We ran PBEsol+DMFT on Ni4Se (space group I-42m) (on the lattice of Pd4Se) and found that its max. long-lived d moment (PM state) is 0.449 μ_B and its highest instantaneous on-site magnetic moment of the d electrons is 1.017 μ_B.
We ran PBEsol+DMFT on stannite-type CuMn2InSe4 (space group I-42m) (+1% uniaxial strain along [110], other dimensions held) and found that its max. long-lived d moment (PM state) is 4.814 μ_B and its highest instantaneous on-site magnetic moment of the d electrons is 4.833 μ_B.
We ran PBEsol+DMFT on trigonal SrCuO6I (space group P-31c) (under biaxial strain of -1% in the (0001) plane) and found that its max. long-lived d moment (PM state) is 1.578 μ_B and its highest instantaneous on-site magnetic moment of the d electrons is 1.669 μ_B.
We ran PBEsol+DMFT on L12 TiIr3 and found that its max. long-lived d moment (PM state) is 0.027 μ_B, its highest instantaneous on-site magnetic moment of the d electrons is 1.565 μ_B and its mass enhancement m*/m is 1.015.
When tetragonal NbVNi12In2 (space group I4/mmm) is calculated with PBEsol+DMFT, the max. long-lived d moment (PM state) is 0.180 μ_B, the highest instantaneous on-site magnetic moment of the d electrons is 1.890 μ_B and the mass enhancement m*/m is 1.348.
We ran PBEsol+DMFT on monoclinic Pd3Pt3Ge8 (space group P2/m) (P2/m-ordered, unlike-pair fraction 100%) and found that its max. long-lived d moment (PM state) is 0.010 μ_B, its highest instantaneous on-site magnetic moment of the d electrons is 0.783 μ_B and its mass enhancement m*/m is 1.006.
We ran PBEsol+DMFT on orthorhombic VCo4Ga3 (space group Cmcm) (at 5 GPa) and found that its max. long-lived d moment (PM state) is 0.331 μ_B, its highest instantaneous on-site magnetic moment of the d electrons is 1.790 μ_B and its mass enhancement m*/m is 1.605.
When Hf2MoCo6Al3 (space group P4/mmm) (+3.6% biaxial strain in the (001) plane) is calculated with PBEsol+DMFT, the max. long-lived d moment (PM state) is 0.624 μ_B, the highest instantaneous on-site magnetic moment of the d electrons is 1.815 μ_B and the mass enhancement m*/m is 1.679.
We ran PBEsol+DMFT on tetragonal Hf5Ru4Co (space group P4/mmm) and found that its max. long-lived d moment (PM state) is 0.394 μ_B, its highest instantaneous on-site magnetic moment of the d electrons is 1.484 μ_B and its mass enhancement m*/m is 1.310.
We ran PBEsol+DMFT on monoclinic Mn3Cu5 (space group P2/m) and found that its max. long-lived d moment (PM state) is 3.354 μ_B and its highest instantaneous on-site magnetic moment of the d electrons is 3.529 μ_B.
We ran PBEsol+DMFT on Pd4Se (space group P-421c) and found that its max. long-lived d moment (PM state) is 0.031 μ_B, its highest instantaneous on-site magnetic moment of the d electrons is 0.694 μ_B and its mass enhancement m*/m is 1.078.
We ran PBEsol+DMFT on tetragonal Co7Ir (space group P4/mmm) and found that its max. long-lived d moment (PM state) is 1.298 μ_B, its highest instantaneous on-site magnetic moment of the d electrons is 1.766 μ_B and its mass enhancement m*/m is 3.440.
We ran PBEsol+DMFT on orthorhombic TiAlCr2N4 (space group Pmm2) (at 4.5 GPa) and found that its max. long-lived d moment (PM state) is 2.523 μ_B and its highest instantaneous on-site magnetic moment of the d electrons is 2.827 μ_B.
When TaFeSb (space group P63mc) is calculated with PBEsol+DMFT, the max. long-lived d moment (PM state) is 0.093 μ_B and the highest instantaneous on-site magnetic moment of the d electrons is 1.699 μ_B.
When monoclinic MnCoFe2Ni2 (space group P2/m) is calculated with PBEsol+DMFT, the max. long-lived d moment (PM state) is 2.038 μ_B and the highest instantaneous on-site magnetic moment of the d electrons is 2.736 μ_B.
We ran PBEsol+DMFT on tetragonal Ni5GaP (space group P4/mmm) (under biaxial strain of -1.6% in the (100) plane) and found that its max. long-lived d moment (PM state) is 0.030 μ_B, its highest instantaneous on-site magnetic moment of the d electrons is 0.991 μ_B and its mass enhancement m*/m is 1.318.